Formula & Space group & Case & Functional & Remark & Result \\
\hline
Mo((CH3)3CN)2(N(CH3)2)2 adsorbed on Mo(321) precovered with 5.4 Si per nm² & - & periodic surface cell of 1.67 square nanometres & RPBE//rev-vdW-DF2 & the same calculation in rev-vdW-DF2 missed its lab check on clean surfaces; an adsorbed state may be short-lived; the clean surface was searched harder than the layer & shift in adsorption energy vs. the clean surface (positive if weaker) 1.91 eV \\
gaseous AgC8F3H10N2, the monomer of Ag3(C8H10F3N2)3 (C8H10F3N2 has SMILES CC(C)(C)c1cc(C(F)(F)F)[n-]n1) & - & derived from the crystal (space group P21/c, 4 formula units per primitive cell), ordered approximation to a disordered crystal & rev-vdW-DF2 & - & dipole moment 4.11 D \\
the reaction HBr* → Br* + H* on Mo/Si-terminated tetragonal MoSi2(110) & - & - & rev-vdW-DF2 & not checked against measurements & ΔE$_{rxn}$ (species adsorbed separately) -1.25 eV \\
Ru(0001), with a quarter layer of O in hcp hollows (2×2) & - & N atom (bonded to 2 C and Hf; N-C 1.40 to 1.46 Å, N-Hf 2.11 Å; one of 3 alike) of intact adsorbed Hf(NEt2)4, coverage 0.57 per nm² & PBEsol ΔSCF on r2SCAN+rVV10 geometries & not checked against measurements & core-level N 1s binding-energy shift (relative to N bonded to 2 C and Hf in gaseous Hf(NEt2)4, after adding the adsorbate-free surface's work function) 0.00 eV \\
In_As in the vicinity of the HfO$_2$/InAs(001) (In-terminated) interface & - & 1.1 Å into the InAs from interface 2, the lower cation-terminated (001) face of InAs against HfO2, at a site bonded to 4 In & HSE06 & one site in one model; a metastable level; includes a wider rearrangement of the stack; its depth differs with its charge; this method missed its lab check & +1/0 CTL relative to the InAs VBM 0.19 eV; E$_c$ − E(+1/0), InAs 0.05 eV; thermodynamic transition level ε(+1/0) relative to the valence band maximum of amorphous HfO$_2$ 2.34 eV; depth of the (+1/0) defect level below the conduction band edge of amorphous HfO$_2$ 3.21 eV \\
tetragonal rutile tin dioxide & - & defect pair of Nb at the Sn position and Zn at the Sn position, q = 0, S = 1/2, approximate Cs symmetry & r2SCAN on HSE06 geometries & - & sum of Nb atomic spin populations 0.00 electrons; sum of O atomic spin populations 1.03 electrons; sum of Sn atomic spin populations -0.02 electrons; sum of Zn atomic spin populations -0.01 electrons \\
amorphous SiBCN with 8% H (modelled as Si28B24N54C8H10) & - & one NO molecule, at one cell's bottleneck, centred 1.73 Å from the nearest atom of the undisturbed glass, closest contact O to H 2.03 Å & rev-vdW-DF2 on r2SCAN+rVV10 geometries & not checked against measurements; the glass is a bond-switching model; the search can miss sites where the gas takes an electron or reacts; for the intact gas, which may also react with the glass; what the saddle joins is unconfirmed; the barrier is only a lower bound for its path; the top is approximate, as no saddle converged & gas permeation barrier, taken as the maximum insertion energy along the easiest path through the glass with respect to the free gas 0.16 eV; diffusion barrier (highest point on the lowest-barrier path through the glass, relative to the lowest-energy site) 0.62 eV \\
S diffusion in fcc Au (bulk) & - & - & RPBE & the same calculation in r2SCAN missed its lab check & diffusion activation energy Q, including any defect formation 0.44 eV \\
isolated slab with 6 metal-atom layers built from bulk P42/nmc Hf$_{0.5}$Zr$_{0.5}$O$_2$ in the (001) orientation & - & top and bottom each with 2 replacement(s) of one O by 2 F per 26 Å² cell, alternating atomic layers of Hf and Zr, (hkl) in the 3.6 × 3.6 × 5.2 Å setting & LDA on r2SCAN+rVV10 geometries & not checked against measurements; it may have no barrier to the lower form; only metastable & surface energy (mean of both faces, relative to the crystal and free HF and H2O at 0 K) -1.03 J m⁻²; relative energy ΔE with the bulk m-phase (P21/c) and isolated HF and H$_2$O at 0 K as reference states -189.0 meV per cation \\
C (carbon) & Fd$\bar{3}$m & substitutional Mo atom, charge -1, spin 1/2, about D2d symmetry, nucleus: C with 4 C at 1.54 to 1.56 Å, 2.96 Å from the atom with the most spin, mean of 4 alike & DD-PBE0 on HSE06 geometries & - & carbon-13 contact hyperfine coupling 2.00 MHz; anisotropic ¹³C HFC A$_{aniso}$ (A∥ = A$_{iso}$ + 2A_aniso) 0.75 MHz; spin-up minus spin-down electron count in the atom's Voronoi cell 0.004 electrons \\
rock-salt MgO with 1 Ga in place of Mg and 1 Li in place of Mg in a 16 f.u. cell & - & most stable configuration found, cell and ions fully relaxed, I4/mmm symmetry & GGA-PBEsol & not checked against measurements & calculated energy gap 4.41 eV \\
GaF$_3$(01$\bar{1}$2) plus one GaF$_3$ unit & - & reaction Ga* + 3 F* + 3 HCOOH(g) → Ga(HCOO)3(g) + 3 HF(g) at the added Ga atom (originally bonded to 6 F), in-plane supercell area: 2.01 nm2 & HSE06-D3(BJ)//r2SCAN+rVV10 & r2SCAN+rVV10 missed its lab check on which materials etch & net reaction energy per atom removed 1.90 eV \\
reaction Hf(CH3O)(MeCp)2* → Hf(MeCp)2* + CH3O* on Si-terminated HfSi(210) (axes b < c < a) & - & - & r2SCAN+rVV10//rev-vdW-DF2 & this method puts whole depositions too far uphill & ΔE$_{rxn}$ (species adsorbed separately) 1.00 eV \\
amorphous InGaZnO$_4$ surface model (OH coverage = 6.9 nm⁻²) & - & band of the antisymmetric N-C stretch of CH2 bonded to C and N (mixed with the rock of CH3 bonded to C; one mode per cell) at the reacting site before the step O-H* + O-SiH2(NEt2)* → (O)2SiH2* + HNEt2 (earlier: SiH2(NEt2)2 binds at O-H and loses NEt2 as HNEt2), slab model with a cell area of 1.2 nm² & GGA-PBEsol & such values missed their lab check in r2SCAN+rVV10; one small patch, and a learned potential made the glass & harmonic wavenumber 1165 cm-1 \\
amorphous In-Ga-Zn-O (In:Ga:Zn = 5:1:3) & - & O atom (neighbours Zn at 1.88 Å (which has 4 O), In at 2.05 Å (5 O), In at 2.09 Å (6 O); 3.1 Å from the defect) at interstitial H (charge -1; as H on metal; nearest metals In at 1.8 Å, In at 2.0 Å, Zn at 2.5 Å, Zn at 2.7 Å and In at 2.9 Å) & r2SCAN ΔSCF & not checked against measurements; a learned potential made the glass; usually not the lowest form at this charge; without the cell's charged background, about 0.2 eV higher per unit of positive charge & core-electron binding energy shift ΔCEBE of O 1s from the O mean in the defect-free film -0.33 eV \\
amorphous Si$_{36}$O$_{75}$H$_6$ cell representing SiO$_2$ with one OH per six silicon atoms & - & reaction Si-OH + HBr → Si-Br + H2O of one molecule with one Si-OH bond, at one 1.61 Å bond picked as typical, with the attacked Si bonded to 4 O, and the leaving O to 1 H and 1 Si at an angle of 121° to the bond, in the product & r2SCAN+rVV10 & the glass is a bond-switching model & Si···Br separation of the attacked centre and the guest molecule's Br 2.15 Å \\
polar orthorhombic hafnium oxide & Pca2$_1$ & defect pair of C at the O position and La at the Hf position, lowest formation energy configuration for each q & r²SCAN & not checked against measurements & lowest eigenvalue of the elastic dipole tensor in charge state +1, with the Fermi level at the VBM (positive for lattice expansion) 11.9 eV; intermediate principal value of the force dipole tensor (elastic dipole, positive for dilation of the crystal) in the +1 charge state, E$_F$ at the valence band top 19.1 eV; largest elastic dipole eigenvalue at charge +1, Fermi energy at the valence-band maximum (positive if the lattice expands) 37.4 eV \\
WPt2 & Immm & (100) top surface, current along [010], single crystal with fully diffuse surfaces & r2SCAN + a Boltzmann size-effect model & not checked against measurements; its bulk resistivity comes from a calculation that missed its lab check & electrical resistivity as a 5 nm thin film at 295 K 37.0 μΩ cm; electrical resistivity as a 10 nm thin film at 295 K 28.7 μΩ cm; electrical resistivity as a 20 nm thin film at 295 K 24.5 μΩ cm \\
one O atom on free-standing monolayer h-BN with a four-atom hole (one N and its three neighbours) whose 6 rim atoms are replaced by O & - & where the atom lands & r2SCAN+rVV10 & bonds of the sheet break open & distance d from the membrane midplane 1.29 Å; QTAIM charge of O -0.98 e; O magnetic moment integrated in the PAW sphere 0.00 μ_B; smallest separation between the guest oxygen and any boron atom of the host sheet 1.42 Å; smallest separation between the guest oxygen and any nitrogen atom of the host sheet 1.44 Å; maximum atomic displacement in the sheet 0.81 Å \\
an adatom of Br on free-standing monolayer 2H-MoSe2 & - & - & HSE06 & such sites, shapes and spins missed their lab check & total spin moment, charge state +1 0.0 μ_B; Br–Se bond length to the nearest neighbor (q = +1) 2.32 Å; vertical height of Br above the outermost atomic layer of the monolayer, charge state +1 2.16 Å; Bader (QTAIM) charge of the Br atom, q = +1 -0.12 e; total spin moment, charge state 0 1 μ_B; Br–Se bond length to the nearest neighbor (q = 0) 2.72 Å \\
BN & F-43m & Be on B's site next to C on N's site, charge -1, spin 1/2, about C3v symmetry, nucleus: N with 3 B at 1.53 Å and 1 Be at 1.63 Å, 2.76 Å from the atom with the most spin, mean of 3 alike & r2SCAN on HSE06 geometries & - & ¹⁴N NQCC -2.04 MHz; spin-up minus spin-down electron count in the atom's Voronoi cell 0.024 electrons \\
Al$_3$Sc (scandium trialuminide) & Pm$\bar{3}$m & L12 structure, tension along [111] at a constant negative pressure of −2 GPa, other stresses relaxed, stress and strain taken relative to the hydrostatic state & r²SCAN & - & enthalpy per atom at 1% tensile strain relative to zero strain 1.0 meV atom⁻¹; enthalpy per atom at 2.5% tensile strain relative to zero strain 5.8 meV atom⁻¹; enthalpy per atom at 5% tensile strain relative to zero strain 21.5 meV atom⁻¹; enthalpy per atom at 7.5% tensile strain relative to zero strain 44.7 meV atom⁻¹; enthalpy per atom at 10% tensile strain relative to zero strain 73.8 meV atom⁻¹; enthalpy per atom at 12.5% tensile strain relative to zero strain 107.5 meV atom⁻¹ \\
amorphous Ga-Zn oxide (Ga:Zn = 5:1) & - & H atom (neighbours Ga at 1.57 Å (which has 3 O); nearest O at 2.26 and 2.42 Å) at an O vacancy with one H 2.5 Å away (charge 0; as H on metal; the missing O was bonded to 2 Ga and 1 Zn; the metals nearest to the vacant site are Ga at 1.7 Å, Ga at 1.8 Å, Zn at 2.4 Å, Ga at 2.9 Å and Ga at 3.1 Å) & HSE06 on r2SCAN geometries & not checked against measurements; a learned potential made the glass; this form is never the stable one in HSE06 & ¹H a$_{iso}$ 4.0 MHz; principal ¹H hyperfine coupling constant of least magnitude 2.0 MHz; ¹H HFCC (intermediate-magnitude principal component) 2.5 MHz; ¹H hyperfine coupling tensor principal component (largest in magnitude) 7.5 MHz \\
reaction Al(CH3)3* → Al(CH3)2* + CH3* on Al/Ni-terminated NiAl(110) precovered with 3.0 Me-amd per nm² & - & 1.64 nm² cell, Me-amd: N,N'-dimethylacetamidinate & RPBE//rev-vdW-DF2 & the saddle has no imaginary mode on a rigid slab; it binds differently on the clean surface; the clean surface's cell may differ in width & ΔE$_a$,app (covered − clean), with gas-phase reference states 3.30 eV \\
freestanding (110)-oriented film of TiO$_2$ in the α-PbO$_2$ structure (Pbcn, 4 cation layers thick) & - & planes indexed using lattice constants 4.5, 5.5, 4.9 Å, after adsorption of 3 H$_2$O on each face of the 35 Å² cell & LDA on r2SCAN+rVV10 geometries & the same calculation in r2SCAN+rVV10 missed its lab check & surface energy (mean of both faces, relative to the crystal and free H2O at 0 K) -0.74 J m⁻²; binding energy per adsorbed H$_2$O relative to the pristine film (negative for favorable binding) -1.398 eV \\
isolated slab of 8 cation layers cleaved from bulk Fm-3m fluorite CeO$_2$ parallel to (110) & - & each surface carrying 2 added HCl per 42 Å² & r2SCAN+rVV10 & not checked against measurements; sensitive to the arrangement of H & average bond length d$_{avg}$ in cation layer 1 counted from the side where the vacuum level is higher 2.348 Å; average bond length d$_{avg}$ in cation layer 2 counted from the side where the vacuum level is higher 2.356 Å; average bond length d$_{avg}$ in cation layer 3 counted from the side where the vacuum level is higher 2.352 Å; average bond length d$_{avg}$ in cation layer 4 counted from the side where the vacuum level is higher 2.349 Å; average bond length d$_{avg}$ in cation layer 5 counted from the side where the vacuum level is higher 2.349 Å; average bond length d$_{avg}$ in cation layer 6 counted from the side where the vacuum level is higher 2.352 Å \\
an O vacancy with added H near the interface of amorphous ZrO2 on amorphous SiO2 & - & 1.2 Å into the amorphous ZrO2 from interface 1 & HSE06 & one site in one model; not checked against measurements & dissociation energy for release of a free H atom, defect charge q = +1 in both initial and final states 3.46 eV; energy released on binding a free H atom, with the Fermi level at the conduction-band minimum of amorphous ZrO$_2$ 2.14 eV \\
MoN (molybdenum mononitride) & Pnma & migration of the B interstitial, B on the N site with that N atom displaced, slowest direction, along [100] & r2SCAN + harmonic transition-state theory & not checked against measurements; most of the impurity would be trapped at vacancies, so a measured diffusivity would be lower & log₁₀ D (D in m²/s) at 100 °C -35.1; log₁₀ D (D in m²/s) at 400 °C -22.4; log₁₀ D (D in m²/s) at 800 °C -16.6; diffusion E$_a$ (local Arrhenius slope, 400 °C) 2.10 eV; log₁₀ of the diffusivity prefactor in m²/s at 400 °C -6.7 \\
inward diffusion of N at the ferromagnetic Ni(111) surface & - & 2.1 N atoms/nm², from the lowest-energy site within 2.15 Å below the surface to the lowest-energy site at a depth of 2.15–4.3 Å & r2SCAN+rVV10 + harmonic transition-state theory on rescaled rev-vdW-DF2 geometries and vibrations & the same calculation in rev-vdW-DF2 missed its lab check & common logarithm of the first-order rate constant (s⁻¹) at 200 °C -9.0; common logarithm of the first-order rate constant (s⁻¹) at 300 °C -5.2; common logarithm of the first-order rate constant (s⁻¹) at 400 °C -2.5 \\
defect-free freestanding graphene with one F atom on it & - & - & r2SCAN+rVV10 & r2SCAN+rVV10 missed the one such barrier measured; bonds of the sheet break open & transition-state energy for permeation relative to the free atom 7.77 eV; energy relative to ½ F$_2$ at the transition state for passing through 8.61 eV \\
an Al vacancy near the interface of pseudomorphic Al0.25Ga0.75N on GaN(0001) & - & 1.0 Å into the Al0.25Ga0.75N from interface 2, the N face, (000-1), of GaN against Al0.25Ga0.75N, at a site bonded to 4 N & HISS & one site in one model; the defect moves or rebonds away from this site; the same calculation in HSE06 missed its lab check & effective electron correlation energy, U_eff, of the defect in charge state +3 1.34 eV \\
amorphous In-Ga mixed oxide with a molar In-to-Ga ratio of 1:2 & - & In atom (bonded to 5 O; 3.56 Å from the defect) at an O vacancy with two H 3.5 and 4.1 Å away (charge 0; as two H on metals; the missing O was bonded to 1 In and 2 Ga; the metals nearest to the vacant site are Ga at 2.0 Å, In at 2.0 Å, Ga at 2.3 Å, In at 3.0 Å and In at 3.5 Å) & LAK on r2SCAN geometries & such values missed their lab check, which had only other elements; a learned potential made the glass & C_Q (e²qQ/h) of ¹¹⁵In -121 MHz \\